First-principles data

[r2SCAN on HSE06 geometries] ordered Hf0.5Zr0.5O2 in Pc, No. 7, Sr_Hf-Sr_Hf pair, polar orthorhombic phase, Hf and Zr in alternate (001) planes, charge -1, spin 1/2, about C1 symmetry, nucleus: Sr with 8 O at 2.22 to 2.70 Å, part of the defect, 2.28 Å from the atom with the most spin (remark: this charge is never the stable one; the sign means little, as η is near 1): ⁸⁷Sr quadrupole coupling e²Qq/h = 49.8 MHz
[r2SCAN on HSE06 geometries] antiferrodistortive STO, Cd_Ti defect, charge -1, spin 1/2, about C1 symmetry, nucleus: Sr with 11 O at 2.45 to 2.96 Å, 2.81 Å from the atom with the most spin (remark: this charge is never the stable one; some of the distortion may be the host's own): ⁸⁷Sr quadrupole coupling e²Qq/h = -33.8 MHz, net unpaired spin inside the atomic Voronoi polyhedron = -0.004 electrons